First-principles data

compound, symmetry, system, theory, remark, result
MgZn2Ir, Fm-3m, -, PET-OMAD-S (machine-learned potential), -, formation energy -0.27 eV per atom
InS3, P1, -, optB86b-vdW, -, mean electron effective mass 0.40 electron masses
Ge1 Hg2 Te4, I-4, +3.38% shear strain between [001] and [100], PBEsol, without LO-TO splitting, highest zone-center phonon frequency 226 cm⁻¹
Al2 Ta1 Zn1, I-4m2, on the lattice of WZnAl2, PBEsol, -, "resistivity times mean free path, ρλ (in the basal plane) 15.31 10⁻¹⁶ Ω m²; resistivity times mean free path, ρλ (along c) 13.59 10⁻¹⁶ Ω m²"
Cu1 K1 Na4 O2 Se1, P4/mmm, "+3% uniaxial strain along [001], other dimensions held", N12, -, "energy relative to the unstrained cell 3.479 meV/atom; uniaxial stress, positive in tension 1.843 GPa"
Hf1 O6 Pt1 Sr2, C2/m, "+3% biaxial strain in the (001) plane, other dimensions held", r2SCAN, -, mean distance to the nearest neighbour 2.158 Å; shortest distance from Pt to its first shell of neighbours 2.042 Å; longest distance from Pt to its first shell of neighbours 2.046 Å
Mo1 Ta2, Cmcm, -, MACE-MPA-0 (machine-learned potential), without LO-TO splitting, highest zone-center phonon frequency 201 cm⁻¹
Cu5 Sn1, R32, -, PBEsol, -, formation energy 0.01 eV per atom